First-principles data

Formula & Space group & Case & Functional & Hole eff. mass (directional harmonic avg.) [mₑ] \\
\hline
Mg2PN3 & Cmc21 & +2.4% biaxial strain in the (100) plane & mBEEF & 1.225 \\